Crystal & System & Functional & Remark & Isotropic ¹⁷⁷Hf hyperfine coupling a [MHz] & Axial ¹⁷⁷Hf hyperfine coupling b (A∥ = a + 2b) [MHz] \\
\hline
m-hafnium oxide & missing O atom next to a C-for-O substitution, charge -1, spin 1/2, on the O site with 4 Hf at a mean 2.20 Å and the O site with 3 Hf at a mean 2.08 Å, about C1 symmetry, nucleus: Hf with 6 O at 2.09 to 2.29 Å and 1 C at 2.17 Å, 6.12 Å from the atom with the most spin & DFT-HSE06 & hardly checked against measurements for such a metal; the orbital term is left out, and may be large; the isotropic part lacks core polarization & 28.3 & 1.34 \\